DFT results

Task: estimate the r2SCAN, against HSE06's band edges result for the point defect H_{i} in InAlO3 in Pna21.
Answer: formation energy of H_i⁺ at the VBM relative to H2 gas -2.60 eV